Computed values

With B3LYP, we obtain for Heusler Ni2ZrAl a formation enthalpy of -0.67 eV per atom.